According to r2SCAN+D3(BJ)-ATM, rhombohedral GaAg<sub>2</sub>Sr (R-3m) ([1-100] axis strained uniaxially by +0.8%) has a calculated band-gap energy of 0.00 eV.

At the HSE06 level, rhombohedral AlPtMo<sub>3</sub>Nb<sub>3</sub> (R3) shows a volume per atom of 16.1 Å³/atom.